{"formula": "Cd5 S2 Se4 Sn1", "sg": "P3m1", "xc": "GGA-PBE", "mean electron effective mass [m_e]": 0.16}
{"formula": "Hf1 O4 Si1", "sg": "F-43m", "xc": "GW (G₀W₀@PBE)", "theoretical smallest direct gap [eV]": 7.052}
{"formula": "cubic SrTiO3", "sg": "Pm-3m", "case": "+1.2% uniaxial strain along [111]", "xc": "GW (G₀W₀@LDA)", "theoretical band gap [eV]": 3.42, "experiment": "unstrained SrTiO3 (Pm-3m): band gap 3.2 eV (bulk)"}
{"formula": "Bi1 S2", "sg": "P6_3/mmc", "xc": "r2SCAN+D4", "density of states within about 0.2 eV of the Fermi level [states/eV per atom]": 0.851, "energy relative to the C2/m structure [meV/atom]": 429.7}